First-principles data

We ran r2SCAN on tetragonal NdFeSi (P4/nmm, tetragonal) and found that its mean Bader atomic volume of neodymium is 22.5 Å^3, its mean Bader atomic volume of iron is 13.6 Å^3 and its mean Bader atomic volume of silicon is 22.9 Å^3.